compound; space group; case; theory; result
CoZnOS; P3m1; (11-20) surface, 6.9 Å film; PBEsol; "average nearest-neighbor distance ⟨d_NN⟩ 1.970 Å; film thickness t from the outermost nuclear positions 6.115 Å; minimum distance between any two atoms 1.818 Å"
rhombohedral GeSb2S2Te2; No. 160; ultrathin sheet, 2 ML; rVV10; "average nearest-neighbor distance ⟨d_NN⟩ 2.840 Å; thickness excluding van der Waals radii 24.07 Å; average layer-to-layer distance 13.41 Å"
monoclinic NiPdGeSi; No. 4; (0 0 1) surface plane, t_film = 11.1 Å; r²SCAN; "average nearest-neighbor distance ⟨d_NN⟩ 2.369 Å; film thickness t from the outermost nuclear positions 9.877 Å; minimum distance between any two atoms 2.315 Å"
ε-Ti2N; -; (1 0 0) surface plane, t_film = 5.0 Å; PBE; "average nearest-neighbor distance ⟨d_NN⟩ 2.020 Å; film thickness t from the outermost nuclear positions 3.743 Å; minimum distance between any two atoms 1.977 Å"
chalcopyrite GaAgS2; -; (1 1 0) surface plane, t_film = 6.0 Å; PBEsol; "average nearest-neighbor distance ⟨d_NN⟩ 2.279 Å; film thickness t from the outermost nuclear positions 4.776 Å; minimum distance between any two atoms 2.169 Å"
orthorhombic Ni2Pd3PtSi3; No. 38; (0 1 0) surface plane, t_film = 15.9 Å; PBEsol; "average nearest-neighbor distance ⟨d_NN⟩ 2.342 Å; film thickness t from the outermost nuclear positions 14.65 Å; minimum distance between any two atoms 2.271 Å"
CuO; P42/mmc; (101) surface, 10.0 Å film; LDA; "average nearest-neighbor distance ⟨d_NN⟩ 1.854 Å; film thickness t from the outermost nuclear positions 8.449 Å; minimum distance between any two atoms 1.802 Å"
tetragonal TiZrN2; No. 123; (1 1 0) surface plane, t_film = 8.9 Å; PBE; "average nearest-neighbor distance ⟨d_NN⟩ 2.129 Å; film thickness t from the outermost nuclear positions 6.833 Å; minimum distance between any two atoms 2.009 Å"
orthorhombic AuZnGe2; No. 31; (1 0 0) surface plane, t_film = 6.0 Å; PBE; "average nearest-neighbor distance ⟨d_NN⟩ 2.564 Å; film thickness t from the outermost nuclear positions 4.874 Å; minimum distance between any two atoms 2.501 Å"
monoclinic SnTiS4; No. 10; ultrathin sheet, 1 monolayer; PBE+D3(BJ); "average nearest-neighbor distance ⟨d_NN⟩ 2.473 Å; thickness excluding van der Waals radii 2.926 Å; a-axis length 3.511 Å; b 6.219 Å"
monoclinic Nb2PdO3S3; No. 8; ultrathin sheet, 1 monolayer; PBE+D3(BJ); "average nearest-neighbor distance ⟨d_NN⟩ 2.167 Å; thickness excluding van der Waals radii 3.154 Å; a-axis length 3.054 Å; b 16.84 Å"
3R-InCuO2; -; (10-10) surface plane, t_film = 5.7 Å; PBEsol; "average nearest-neighbor distance ⟨d_NN⟩ 1.858 Å; film thickness t from the outermost nuclear positions 5.207 Å; minimum distance between any two atoms 1.723 Å"
Cr4O4BrCl3; -; ultrathin sheet; PBEsol; "average nearest-neighbor distance ⟨d_NN⟩ 2.090 Å; thickness excluding van der Waals radii 5.208 Å; a-axis length 6.363 Å; b 7.665 Å; average distance from Br to its 2 nearest neighbors 2.450 Å; average distance from Cl to its 2 nearest neighbors 2.306 Å"
CrTiHfN3; I4mm; (110) surface, 4.3 Å film; PBEsol; "average nearest-neighbor distance ⟨d_NN⟩ 2.029 Å; film thickness t from the outermost nuclear positions 2.353 Å; minimum distance between any two atoms 1.986 Å"
tetragonal WSi2; No. 139; (0 0 1) surface plane, t_film = 11.7 Å; PBEsol; "average nearest-neighbor distance ⟨d_NN⟩ 2.557 Å; film thickness t from the outermost nuclear positions 10.28 Å; minimum distance between any two atoms 2.528 Å"
rhombohedral SrEuAsI; No. 160; (11-20) surface plane, t_film = 8.9 Å; PBEsol; "average nearest-neighbor distance ⟨d_NN⟩ 3.000 Å; film thickness t from the outermost nuclear positions 6.686 Å; minimum distance between any two atoms 2.878 Å"